First-principles data

Compound & Space group & Case & Functional & Remark & Result \\
\hline
gallium aluminum arsenide (GaAlAs₂) & Cm & - & vdW-DF-cx & - & orientationally averaged effective hole mass (harmonic average) 0.173 m0 \\
MoSeS & P6̄m2 & (0001) biaxial strain, ε∥ = +1.5%, ε⊥ = 0 & PBE+D3(BJ) & - & orientationally averaged effective hole mass (harmonic average) 0.796 m0; total energy per atom referenced to zero strain 6.018 meV atom⁻¹; average in-plane stress (σxx + σyy)/2 (tensile > 0) 3.596 GPa \\
palladium niobium telluride (Pd₃Nb₂Te₈) & Pbam & - & optB88-vdW & doubtful: the gap is so narrow that the bands may be inverted & orientationally averaged effective hole mass (harmonic average) 0.528 m0 \\
Pb2ZrSnO6 & Amm2 & - & DFT-PBEsol & - & orientationally averaged effective hole mass (harmonic average) 0.635 m0 \\
Ge₂ZrSnO₆ & I4mm & - & DFT-PBEsol & - & orientationally averaged effective hole mass (harmonic average) 1.066 m0 \\
Sn₃S₅Se & P3m1 & - & r²SCAN+D3(BJ) & - & orientationally averaged effective hole mass (harmonic average) 0.595 m0 \\
Ga₂AlBN₄ & Pm & - & DFT-r2SCAN & doubtful & orientationally averaged effective hole mass (harmonic average) 0.572 m0 \\
indium gallium aluminum nitride (In₃GaAl₂N₆) & P3m1 & uniaxially strained by +1.5% along [11̄00] & DFT-PBEsol & - & orientationally averaged effective hole mass (harmonic average) 0.502 m0; total energy per atom referenced to zero strain 1.768 meV atom⁻¹; uniaxial stress (tension positive) 3.005 GPa \\